Simulation summary

cubic FeIr₃ (Pm3̄m, No. 221), molybdenum dopant on an iron site (MoFe), 11.1% Mo doping | PBEsol (remark: doubtful) | relative change in mean atomic volume: 3.333 %